Calculated properties

compound; case; functional; remark; ΔE_ads relative to the clean surface (positive = weaker adsorption) [eV]
NbH3Cp2 adsorbed on Si-terminated NbSi2(10-12) precovered with 4.9 I per nm²; 2.05 nm² cell; r²SCAN+rVV10//rev-vdW-DF2; "the same calculation in rev-vdW-DF2 missed its lab check on clean surfaces; the surface itself rearranges; the clean surface was searched harder than the layer"; 0.45
NO on EtCp-precovered Rh(111) (1.9 EtCp/nm²); 1.57 nm² cell; rev-vdW-DF2; "this method missed its lab check on clean surfaces; the clean surface's cell may differ in width"; -0.14
CH₃CH₂OH on the cymene-covered Ru(0001) surface (0.6 cymene nm⁻²); 1.59 nm² cell, cymene: p-cymene; RPBE//rev-vdW-DF2; "the same calculation in rev-vdW-DF2 missed its lab check on clean surfaces; the clean surface's cell may differ in width"; 0.11
Cu(P(CH3)3)(acac) adsorbed on Al-terminated θ-CuAl2(001) precovered with 16.4 H per nm²; 1.83 nm² cell, acac: acetylacetonate; optB88-vdW//rev-vdW-DF2; "the same calculation in rev-vdW-DF2 missed its lab check on clean surfaces; the surface itself rearranges; a bond is so stretched that an adsorbate may be little more than its pieces; the layer rearranges into a higher form than its reference, and a lower one may exist; an adsorbed state may be short-lived; it may split as it lands; may include a further rebuilding of the surface; the clean surface was searched harder than the layer"; 1.86
SiH3 adsorbed on Si-terminated MnP-type RhSi(011) (axes b < a < c) precovered with 8.8 Cl per nm²; 1.58 nm² cell; r²SCAN+rVV10//rev-vdW-DF2; "the same calculation in rev-vdW-DF2 missed its lab check on clean surfaces; an adsorbed state may be short-lived"; 0.25
adsorbed MoCl₅ on Mo(321) with preadsorbed B at 16.2 atoms/nm²; 1.11 nm² cell; optB88-vdW//rev-vdW-DF2; "the same calculation in rev-vdW-DF2 missed its lab check on clean surfaces; it may split as it lands; an adsorbed state may be short-lived; the search may have missed a lower arrangement of the layer; the clean surface was searched harder than the layer"; 2.75
SiHCl₃ adsorbed on a silicon-terminated C54 TiSi₂(111) surface already carrying 8.8 CH₃ per square nanometer; 1.36 nm² cell; RPBE//rev-vdW-DF2; "the same calculation in rev-vdW-DF2 missed its lab check on clean surfaces; the surface itself rearranges; a pose with a barely broken bond is lower; an adsorbed state may be short-lived; may include a further rebuilding of the surface"; 0.06
NiCp2 adsorbed on Ni/Si-terminated NiSi(111) precovered with 7.8 Ni per nm²; 1.54 nm² cell; rev-vdW-DF2; "this method missed its lab check on clean surfaces; an adsorbate's ring lies on the surface, and has nearly left its metal; it binds differently on the clean surface"; -1.43
TaBr₅ on Al-terminated Al₃Ta(110) with a preadsorbed CH₃CH(CH₂)CH₃ density of 3.6 × 10¹⁴ cm⁻²; 1.4 nm² cell; r²SCAN+rVV10//rev-vdW-DF2; "the same calculation in rev-vdW-DF2 missed its lab check on clean surfaces; it binds differently on the clean surface"; 2.07
WO₂Cl₂ on the Si-terminated (112) surface of tetragonal WSi₂ bearing 4.0 N(CH₃)₂ species per nm²; 1.24 nm² cell; r²SCAN+rVV10//rev-vdW-DF2; "the same calculation in rev-vdW-DF2 missed its lab check on clean surfaces; the surface itself rearranges; the layer rearranges into a higher form than its reference, and a lower one may exist; it may split as it lands"; 1.35
SiH₃CH₃ adsorbate on the Si-terminated (011) surface of IrSi (axis setting b < a < c) precovered with 8.9 Cl atoms per nm²; 1.57 nm² cell; optB88-vdW//rev-vdW-DF2; "the same calculation in rev-vdW-DF2 missed its lab check on clean surfaces; it may split as it lands"; 0.04
adsorbed SiHI₂ on a CoSi(100) surface terminated by cobalt and silicon and already carrying 2.6 acetylacetonate ligands per square nanometer; 1.56 nm² cell, acac: acetylacetonate; optB88-vdW//rev-vdW-DF2; "the same calculation in rev-vdW-DF2 missed its lab check on clean surfaces; the clean surface's cell may differ in width"; 0.96
Co(acac)3 adsorbed on Si-terminated CoSi2(111) precovered with 4.0 CH3 per nm²; 1.49 nm² cell, acac: acetylacetonate; r²SCAN+rVV10//rev-vdW-DF2; "the same calculation in rev-vdW-DF2 missed its lab check on clean surfaces; it binds differently on the clean surface"; 0.44
SiH₃CH₃ on Cl-precovered (5.7 nm⁻²) Ni-terminated δ-Ni₂Si(100), b<a<c; 1.05 nm² cell; r²SCAN+rVV10//rev-vdW-DF2; "the same calculation in rev-vdW-DF2 missed its lab check on clean surfaces; it may split as it lands"; 0.31
AlI₃ on Al-terminated Al₃Ti(110) with a preadsorbed N(CH₃)₂ density of 3.6 × 10¹⁴ cm⁻²; 1.4 nm² cell; rev-vdW-DF2; "this method missed its lab check on clean surfaces; the layer rearranges into a higher form than its reference, and a lower one may exist; an adsorbed state may be short-lived; it may split as it lands"; 0.97
Ni(iPr-amd)2 adsorbed on Al/Ni-terminated NiAl(110) precovered with 21.9 Ni per nm²; 1.64 nm² cell, iPr-amd: N,N'-diisopropylacetamidinate; RPBE//rev-vdW-DF2; "the same calculation in rev-vdW-DF2 missed its lab check on clean surfaces; may include the slab's own magnetism; it binds differently on the clean surface"; -2.13
SiH3SiH2SiH2 adsorbed on Ru/Si-terminated CsCl-type RuSi(110) precovered with 6.2 CO per nm²; 0.97 nm² cell; RPBE//rev-vdW-DF2; "the same calculation in rev-vdW-DF2 missed its lab check on clean surfaces; an adsorbate has partly split"; 2.05
HCO adsorbed on Ir(211) precovered with 1.6 (EtCp) per nm²; 1.82 nm² cell; r²SCAN+rVV10//rev-vdW-DF2; "the same calculation in rev-vdW-DF2 missed its lab check on clean surfaces; the clean surface's cell may differ in width"; 0.00
AlH(CH3)2 adsorbed on Al/Co-terminated CoAl(110) precovered with 3.3 CH2CHCH2 per nm²; 0.91 nm² cell; rev-vdW-DF2; "this method missed its lab check on clean surfaces; an adsorbed state may be short-lived; it may split as it lands"; 0.17
SiH₃SiH₂SiH₂ on the Si-terminated (110) surface of Mo₃Si precovered with 8.9 Cl/nm²; 1.35 nm² cell; rev-vdW-DF2; "this method missed its lab check on clean surfaces; the surface itself rearranges; the layer rearranges into a higher form than its reference, and a lower one may exist; an adsorbed state may be short-lived; an adsorbate has partly split"; 2.21
SiHCl3 adsorbed on Si-terminated tetragonal MoSi2(112) precovered with 3.6 (Cp) per nm²; 1.65 nm² cell; r²SCAN+rVV10//rev-vdW-DF2; "the same calculation in rev-vdW-DF2 missed its lab check on clean surfaces; the search may have missed a lower arrangement of the layer; the clean surface's cell may differ in width"; 0.04
SiH3Cl adsorbed on Si-terminated TaSi2(10-12) precovered with 6.5 I per nm²; 1.53 nm² cell; RPBE//rev-vdW-DF2; "the same calculation in rev-vdW-DF2 missed its lab check on clean surfaces; the surface itself rearranges; an adsorbed state may be short-lived; it may split as it lands; it binds differently on the clean surface"; 0.30
H2 adsorbed on Al/Rh-terminated RhAl(110) precovered with 4.9 I per nm²; 1.01 nm² cell; optB88-vdW//rev-vdW-DF2; "the same calculation in rev-vdW-DF2 missed its lab check on clean surfaces; it may split as it lands"; 0.31